According to DFT-r2SCAN, a Ga atom (bonded to 4 O; 3.60 Å from the defect) at interstitial H (charge -1; as a hydroxyl; nearest metals Ga at 2.4 Å, In at 2.7 Å, Ga at 2.7 Å, In at 2.9 Å and Ga at 3.2 Å) in amorphous InGaZnO₄ quenched at 3 K/ps (remark: not checked against measurements; a learned potential made the glass; it may ionize in a larger cell; metals trap two of the electrons, and in HSE06 such forms are almost never as stable as charge +1; without the cell's charged background, about 0.2 eV higher per unit of positive charge; with the core hole its sign may differ) has an initial-state Ga 1s binding-energy shift (relative to its element's mean in the defect-free film) of -0.19 eV and an initial-state Ga 1s binding-energy shift (relative to the same atom without the defect) of -0.04 eV.